1. In₂B₂As₃P (space group Fmm2, #42): PBEsol+D3 (remark: doubtful: it includes the strain energy of another functional's geometry) energy of mixing ΔE_mix (reference states: InBAs₂ and InBP₂, both in space group P4̄m2) 1.673 meV atom⁻¹